Task: estimate the DFT-PBEsol result for N6Nb3V2 (P6_3/mcm).
Answer: computed VBM–CBM gap 0.0 eV

Q: What does DFT-HSE06 give for Sr2YbRuO6 (P21/c)?
A: The computed VBM–CBM gap is 2.3 eV.

Task: estimate the optB86b-vdW result for I6PdSe2 (P-1).
Answer: computed VBM–CBM gap 0.5 eV

Q: What does r2SCAN+rVV10 give for CoNi2Sb4Ti (P-3m1)?
A: The computed VBM–CBM gap is 0.0 eV.